DFT results

| Compound | Case | Method | Remark | Reacting H–Cl bond distance at the saddle point [Å] | Reacting Mo–O bond distance at the saddle point [Å] | Reacting O–H bond distance at the saddle point [Å] | Reacting Mo–Cl bond distance at the saddle point [Å] |
|---|---|---|---|---|---|---|---|
| amorphous SiO$_{2}$ film surface with an areal OH density of 4.1/nm² | reaction O-H* + MoCl5 → O-MoCl4* + HCl at a full inhibitor layer of (tert-butyl)(dimethylamino)dimethylsilane (bound by SiMe2(tBu)(NMe2) + H* → SiC6H15* + C2H7N; 2.1 per nm²), less one molecule per cell,, 1.45 nm² cell | r2SCAN+rVV10 | one patch of a glass that a learned potential made; the slab has a lower form | 1.48 | 2.01 | 1.32 | 2.61 |